First-principles data

When Cu2TiTe3 in Imm2 (temperature: 600, bands: hse06, carriers: holes, doping: 19) is calculated with AMSET without the carriers' screening of phonons (r2SCAN's bands fitted to HSE06's, with spin-orbit coupling), the relative contribution of polar optical phonons to hole scattering in the pure crystal at 600 K is 60 %, the hole POP scattering rate at 600 K (undoped crystal) is 15.3 per ps and the thermoelectric power from AMSET for 10¹⁹ holes/cm³ at 600 K is 352 μV K⁻¹.